Crystal & Symmetry & Theory & Highest electromechanical coupling k² in the thickness-shear mode [%] & Maximum e$_{31}$,f of a clamped film [C m⁻²] & Maximum energy harvesting figure of merit [GPa] \\
\hline
Cr3 Ga1 Se8 Ti1 & #160 & r2SCAN and PBEsol+U & 0.6 & 0.18 & 0.23 \\